Simulation summary

## rhombohedral BTO, Ca atom occupying a Ba lattice site
HSE06 hybrid DFT results
closest calcium–oxygen distance, charge state +2: 2.40 Å
displacement of Ca from the lattice site in charge state +2: 0.33 Å
closest calcium–oxygen distance, charge state 0: 2.44 Å
displacement of Ca from the lattice site in charge state 0: 0.29 Å